Crystal & Symmetry & System & Method & Result \\
\hline
cadmium zinc oxide CdZn15O16 & Cm, no. 8 & - & B3LYP & enthalpy of formation -1.63 eV/atom \\
magnesium hafnate (MgHfO3) & R3c, no. 161 & (11-20) surface plane & DFT-r2SCAN & surface energy per unit area 1.81 J m-2 \\
terbium palladium germanide Tb2PdGe2 & C2/m, no. 12 & - & DFT-r2SCAN & crystal density 9.04 g/cm^3; formation energy with respect to competing phases 18 meV atom⁻¹; total DOS at the Fermi energy 0.46 per eV per atom \\
Zr6ON & R-3, no. 148 & (2-1-13) surface plane & DFT-r2SCAN & surface energy per unit area 1.83 J m-2 \\